Calculations on a complex of a nitrogen atom occupying a sulfur lattice site and a selenium atom occupying a sulfur lattice site (N_S–Se_S) in 2H-molybdenum disulfide (2H, lattice at experimental values, defect charge 0, symmetry C1) with r2SCAN meta-GGA yield an average N–Mo bond length over 3 bonds to the defect N of 2.004 Å and a total spin magnetic moment of 1 μ_B.